First-principles data

## EuLiO₂(100) slab in Pnma, no. 62, 5.6 Å thick
r²SCAN results
calculated VBM–CBM gap: 0.43 eV

## Ni₅Ca in P6/mmm, no. 191, Hᵢ⁰ defect, 36-atom supercell, Ni-rich conditions
HSE06 results
remark: doubtful: it includes the strain energy of another functional's geometry
E_form: -1.92 eV

## 1T-vanadium(IV) selenide, Sc(V) defect, site fraction 1/9
PBEsol+DMFT results
largest long-lived d-shell local moment in the paramagnetic state: 0.678 μB
maximum instantaneous local moment of a d shell: 1.956 μB

## Sn₄FeMn(100) slab in I422, no. 97, 12.9 Å thick
r²SCAN results
magnetization M: 0.85 μ_B/atom

## GaAlLi₂Te₄ in I4̄, no. 82
HSE06@PBE results
calculated VBM–CBM gap: 2.37 eV

## Ni₂Fe₂Mn in R3̄m, no. 166
BEEF-vdW results
remark: doubtful: it includes the strain energy of another functional's geometry
formation energy: 0.07 eV atom⁻¹

## In₅PtCa in P4/mmm, no. 123, Cd(In) defect (11-fold site), site fraction 1/20
HSE06 results
substitution energy: 0.08 eV

## Mo₂Ti₂SeTe₇ in P3m1, no. 156
HSE06 results
N(E) within ~0.4 eV of EF: 0.134 states/eV per atom

## Ti3Co in Imm2, (100) surface, 8.6 Å film
r²SCAN results
work function Φ: 3.56 eV

## RhCaSi(100) slab in P4/nmm, no. 129, 4.1 Å thick
PBEsol results
average nearest-neighbor distance: 2.488 Å
distance between the top and bottom atomic planes of the slab: 2.215 Å
minimum distance between any two atoms: 2.314 Å

## Ga4AlP5 in R3m
PBEsol results
remark: without LO-TO splitting
maximum zone-center phonon frequency (no LO-TO splitting): 450 1/cm

## InAsS₃, As(S)⁰ defect (next to 2 As and 1 In) in a sheet, 20-site supercell
mBEEF results
remark: doubtful
work function Φ: 6.07 eV